## RuV11 (Immm)
r2SCAN results
minimum V–V interatomic distance: 2.54 Å
minimum vanadium–ruthenium bond distance d_min: 2.57 Å

## C2NOTi4 (R-3m)
r2SCAN results
ΔEf: -1.7 eV atom⁻¹